Task: estimate the r²SCAN result for In substituting for Al in γ′-Ni3Al [Pm-3m] (25% In doping).
Answer: DOS within ~0.4 eV of EF 0.654 states/eV per atom, electron spin polarization in an energy window around EF -51.19 %, net spin magnetic moment per cell 3.568 μB and largest single-site spin moment (m_max) 0.332 μB

Task: estimate the LAK result for Nb14MoRh [P4/mmm].
Answer: DOS within ~0.4 eV of EF 1.013 states/eV per atom

Task: estimate the LDA result for As substituting for Ge (site 7 of 9) in Sn5Ge9 [Imm2] (substituted fraction x = 1/18).
Answer: DOS within ~0.4 eV of EF 0.169 states/eV per atom

Q: What does r2SCAN+SOC give for neutral C at an interstitial site in Zr4NbN5 [R-3m] (30-atom simulation cell)?
A: The DOS within ~0.4 eV of EF is 0.293 states/eV per atom.

Task: estimate the r²SCAN result for Sr5Pd2Sn [Fmmm].
Answer: DOS within ~0.4 eV of EF 0.562 states/eV per atom

Task: estimate the vdW-DF2 result for a neutral S interstitial in Pt5S3Se6Te [P3m1] (45-atom cell).
Answer: DOS within ~0.4 eV of EF 0.247 states/eV per atom

Q: What does r2SCAN+rVV10 give for Ta substituting for Al (site 5 of 5) in TiAl3 [I4/mmm] (8.33% Ta doping)?
A: The DOS within ~0.4 eV of EF is 0.414 states/eV per atom.

Task: estimate the mBEEF result for La2Pt3SnSi4 [C222].
Answer: DOS within ~0.4 eV of EF 0.291 states/eV per atom

Task: estimate the r²SCAN result for Ge substituting for Ga in TaCuGa2 [P4/mmm] (substituted fraction x = 1/16).
Answer: DOS within ~0.4 eV of EF 0.238 states/eV per atom

Task: estimate the OFR2 result for Hf6ZrNbN8 [P3m1].
Answer: DOS within ~0.4 eV of EF 0.261 states/eV per atom

Task: estimate the HSE06 result for a neutral O vacancy (next to 1 Cu and 1 La) in BaLaCuO4 [I4mm] (35-atom cell).
Answer: DOS within ~0.4 eV of EF 0.160 states/eV per atom

Q: What does GGA-PBEsol give for Zr5ScNbRh5 [P1] (far configuration)?
A: The DOS within ~0.4 eV of EF is 0.716 states/eV per atom and the pair association energy (negative favors association) is -0.113 eV.

Task: estimate the r2SCAN+D3(BJ)+SOC result for a neutral missing Pt atom (next to 3 Se and 3 Te) in Hf2Pt2Se5Te3 [Pm] (24-atom simulation cell).
Answer: DOS within ~0.4 eV of EF 0.222 states/eV per atom

Task: estimate the LDA result for CrIr3 [Pm-3m].
Answer: DOS within ~0.4 eV of EF 0.814 states/eV per atom, electron spin polarization in an energy window around EF 27.73 % and largest single-site spin moment (m_max) 1.319 μB

Task: estimate the r²SCAN result for CaYB2O6 [R-3].
Answer: DOS within ~0.4 eV of EF 0.512 states/eV per atom

Q: What does HSE06 give for a neutral vanadium-on-Ge antisite (next to 5 Ge, 3 Mo and 2 V) in V2MoGe6 [C222] (36-atom simulation cell)?
A: The DOS within ~0.4 eV of EF is 0.354 states/eV per atom.

Task: estimate the LDA result for Y2BiO2 [I4/mmm].
Answer: DOS within ~0.4 eV of EF 0.119 states/eV per atom

Q: What does HSE06 give for In substituting for Pd (4-fold site) in Y2Pd3RhGe4 [C222] (substituted fraction x = 1/9)?
A: The DOS within ~0.4 eV of EF is 0.395 states/eV per atom.

Task: estimate the r²SCAN result for Pb substituting for Sb in La6RhSb2 [P31m] (substituted fraction x = 1/6).
Answer: DOS within ~0.4 eV of EF 1.124 states/eV per atom

Task: estimate the r²SCAN result for Zr7TaAu2C4As2 [Cm] (far pair).
Answer: DOS within ~0.4 eV of EF 0.492 states/eV per atom

Q: What does optB86b-vdW give for a neutral Ti-on-Pt antisite (site 1 of 2) in TiPt3Te8 [P-3m1] (36-atom simulation cell)?
A: The DOS within ~0.4 eV of EF is 0.572 states/eV per atom.

Task: estimate the LDA result for Sb substituting for Sn (site 3 of 3) in Sn5Te7 [P-3m1] (5% Sb doping).
Answer: DOS within ~0.4 eV of EF 0.503 states/eV per atom

Q: What does HSE12s give for L12 PtNi3 [Pm-3m]?
A: The DOS within ~0.4 eV of EF is 0.301 states/eV per atom, the electron spin polarization in an energy window around EF is -28.15 % and the largest single-site spin moment (m_max) is 1.047 μB.

Q: What does optB88-vdW give for neutral H at an interstitial site in Ba2Pd3AgSb4 [P-4m2] (30-atom simulation cell)?
A: The DOS within ~0.4 eV of EF is 0.407 states/eV per atom.